PBEsol gives a neutral missing Br atom (next to 1 Sc) in ScNa2KBr6 (space group R3, no. 146) (40-atom cell) a net magnetic moment of the simulation cell (spin only) of 1 μ_B and a largest atomic spin magnetic moment of 0.278 μ_B.
LDA gives a Cr-for-Mg substitution in MgCN2 (space group R-3m, no. 166) (1 in 16) a net magnetic moment of the simulation cell (spin only) of 4 μ_B and a largest atomic spin magnetic moment of 3.541 μ_B.